compound  case  theory  remark  result
α-cristobalite SiO$_2$(101) surface with 4.9 single silanol groups per nm²  Si atom (in C3H9ClSbSiTe; bonded to 3 C and Te) of the adsorbed product of the step O-SbCl2* + Te(SiMe3)2 → O-SbCl(Te(SiMe3))* + SiMe3Cl (earlier: SbCl3 binds at O-H and loses Cl as HCl), adsorption density 0.61 nm⁻²  PBEsol ΔSCF on r2SCAN+rVV10 geometries  not checked against measurements; the product may have lower forms; less sure, as electrons probably drifted into a level that the hole pulls down  core-level Si 2p3/2 binding-energy shift (relative to Si bonded to 3 C and Te in gaseous Te(SiMe3)2) -0.09 eV
bare a-Al$_2$O$_3$ surface  Si atom (in ClH2Si; bonded to 2 H and Cl, and to O of the surface) of reacted SiH2Cl2 (split into ClH2Si (on O) and Cl (on Al)), adsorption density 0.90 nm⁻²  r2SCAN ΔSCF on r2SCAN+rVV10 geometries  not checked against measurements; one small patch, and a learned potential made the glass; other products may be lower  Si 2p3/2 CLS (reference: Si bonded to 2 H and 2 Cl in SiH$_2$Cl$_2$ gas) -0.69 eV; initial-state effect on the Si 2p3/2 XPS shift from Si bound to 2 H and 2 Cl in the free SiH$_2$Cl$_2$ molecule 0.07 eV; Si 2p3/2 final-state shift with respect to Si bonded to 2 H and 2 Cl in the free SiH$_2$Cl$_2$ molecule -0.76 eV
bare β-Si3N4(0001)  Si atom (bonded to 3 H and Si; 2.1 Å above the adsorbate-free surface's top heavy atom) of intact adsorbed Si2H6, coverage 0.67 per nm²  r2SCAN ΔSCF on r2SCAN+rVV10 geometries  not checked against measurements; the surface is metastable, as it has a lower form; at best metastable, as a reacted form is lower  chemical shift ΔE$_b$ of the silicon 2p3/2 binding energy relative to silicon bonded to 3 hydrogen atoms and to silicon in Si$_2$H$_6$ vapour 0.13 eV; Si 2p3/2 chemical shift in the initial-state approximation, referenced to silicon bonded to 3 H and one Si in the free Si$_2$H$_6$ molecule 1.69 eV; final-state contribution to the Si 2p3/2 core-level shift relative to Si bonded to 3 H and Si in gas-phase Si$_2$H$_6$ -1.56 eV